First-principles data

crystal, symmetry, theory, remark, result
Mn-V-Cr compound MnV₅Cr₂, "I4/mmm, #139", hybrid DFT (HSE06), without LO-TO splitting, maximum zone-center phonon frequency (no LO-TO splitting) 344 cm⁻¹
Hf2ZrVN4, Pmmm, DFT-PBEsol, -, formation energy -1.7 eV per atom